Computed values

Crystal & Symmetry & Method & Remark & Magnetization M [μ_B/atom] \\
\hline
Al$_{2}$S$_{3}$ & P3m1 & DFT (r2SCAN) & - & 0.00 \\
LaGd3Mg2Ni3 & Amm2 & DFT (r2SCAN) & - & 0.83 \\
SrLu$_{2}$Te$_{4}$ & C2/m & r2SCAN+rVV10 & - & 0.00 \\
SrNiAl$_{4}$Si$_{2}$ & P4/mmm & DFT (r2SCAN) & - & 0.00 \\
CsCuCl$_{3}$ & R$\bar{3}$ & r2SCAN+rVV10 & - & 0.00 \\
Ta$_{2}$Co & Pnma & DFT-PBE & - & 0.00 \\
PbBiO2Cl & Cmcm & DFT (r2SCAN) & - & 0.00 \\
Na2ZnSe2 & Ibam & r2SCAN+rVV10 & - & 0.00 \\
Pr$_{10}$Si$_{6}$O$_{20}$(CN$_{2}$)N$_{4}$ & P$\bar{1}$ & DFT (r2SCAN) & 4f moments left out & 0.00 \\
CoMnF$_{4}$ & P2/m & r2SCAN+U & - & 0.67 \\
LiPrW2O8 & P-1 & hybrid DFT (HSE06) & 4f moments left out & 0.00 \\
K$_{7}$Mn$_{2}$O$_{6}$Br$_{3}$ & P$\bar{6}$ & DFT (r2SCAN) & - & 0.00 \\
RuIr$_{3}$ & I4/mmm & DFT (r2SCAN) & - & 0.00 \\
CrF$_{3}$ & Pm$\bar{3}$m & r2SCAN+U & - & 0.00 \\
CsPaTe3 & P63/mmc & r2SCAN+rVV10 & - & 0.00 \\
KTlAg$_{2}$S$_{2}$ & P4/nmm & DFT (r2SCAN) & - & 0.00 \\
Fe2Mo3N6 & P63/mcm & DFT (r2SCAN) & - & 0.00 \\
Tl$_{3}$Mg$_{2}$F$_{7}$ & Cmmm & DFT (r2SCAN) & - & 0.00 \\
Ni5Ga3Sn2 & Cmcm & DFT (r2SCAN) & - & 0.00 \\
ScNiAs2 & P-3m1 & DFT (r2SCAN) & - & 0.00 \\
CsCl-type RbCl & - & DFT (r2SCAN) & - & 0.00 \\
GdPdAs & R3m & DFT (r2SCAN) & the magnetic order is undecided & 0.78 \\
NaLi$_{2}$ScS$_{3}$ & P3m1 & DFT (r2SCAN) & - & 0.00 \\
SbAsTe$_{4}$ & P2$_{1}$ & r2SCAN+rVV10 & - & 0.00 \\